Calculated properties

Task: estimate the r2SCAN+rVV10 result for the etch step *ZnF2 + HF(g) → *ZnF2-F + H (on 1 O), where F is shared with Zn and Zn (HF splitting its H-F bond) on fluorinated wurtzite ZnO (0001) surface carrying 5.6 bridging F atoms per nm² (1.08 nm² surface cell) (remark: the polar slab has an unscreened field; charges from the smooth valence density).
Answer: total Bader charge of the atoms that came from the gas (after the step, with any gaseous product gone) -0.15 e

Task: estimate the r2SCAN+rVV10 result for the reaction SiCl4 → SiCl3* + Cl* (dissociative adsorption) on bare α-Al2O3(0001) (1.37 nm² cell) (remark: charges from the smooth valence density).
Answer: Bader net charge of the atoms supplied by the gas, at the transition state -0.09 e and Q_Bader (gas-derived atoms, adsorbed products) -0.07 e